## intermetallic CoNi3Rh2 (space group C2/m, No. 12)
r²SCAN results
states at the Fermi level per eV per atom of its element (Co 3d): 1.18
states at the Fermi level per eV per atom of its element (Ni 3d): 0.93
states at the Fermi level per eV per atom of its element (Rh 4d): 0.83